TaRhIrAl in Pmmm, orthorhombic was studied in r2SCAN meta-GGA, where its average volume per atom equals 14.9 A^3/atom.
NbHf5C6 in P-3m1 was studied in PET-OMAD-S (machine-learned potential), where its E_f equals -0.96 eV/atom.
CsK3H4O4 in P1, triclinic was studied in DFT (PBEsol), where its E_f equals -1.36 eV/atom.
MgPb4Se2Te3 in R3m, rhombohedral was studied in HISS, where its effective mass of electrons equals 0.57 m0.
Within PBEsol+DMFT, GdRh2In in I4/mmm, tetragonal (remark: 4f levels left out) is found to have a theoretical E_g of 0.00 eV.
Within rSCAN, Zr3WO8 in P1 (remark: doubtful: it includes the strain energy of another functional's geometry) is found to have an E_mix (ref. ZrO2 and WO2, both P21/c) of 77.67 meV/atom.
Sn3PbSi in R3m, rhombohedral was studied in SevenNet-l3i5 (machine-learned potential), where its shear modulus (VRH average) equals 8.95 GPa, its Young's modulus (Voigt–Reuss–Hill average) equals 24.74 GPa, its elastic tensor component C11 equals 45.27 GPa, its elastic tensor component C12 equals 26.44 GPa, its elastic tensor component C13 equals 29.23 GPa and its elastic tensor component C33 equals 56.93 GPa.
K2NaSbO4 in I-4, tetragonal was studied in RPA@r2SCAN, where its E_f equals -1.77 eV/atom.
Within MS1, InGaAl2P4 in Cm, monoclinic is found to have an average volume per atom of 21.9 A^3/atom.
Within DFT (PBEsol), K2SF6 in Fm-3m, cubic is found to have a theoretical E_g of 3.76 eV.
Within HSE06 hybrid DFT, perovskite yttrium orthoscandate (remark: doubtful: it includes the strain energy of another functional's geometry) is found to have an E_f of -3.77 eV/atom.
Within DFT (PBEsol), Sr3LaFe4C4 in I4mm, tetragonal is found to have an elastic tensor component C33 of 83.06 GPa, an elastic tensor component C44 of 8.51 GPa and a Hill-averaged Poisson ratio of 0.276.